Calculated properties

N dangling bond (back-bonded to two Si) near the SiO2/Si3N4 interface, 3.7 Å into the amorphous Si3N4 from interface 2
functional: HISS
remark: one site in one model; a metastable level in HSE06; the defect moves or rebonds away from this site; the same calculation in HSE06 missed its lab check
(+2/+1) charge transition level above the VBM of amorphous Si3N4: 1.20 eV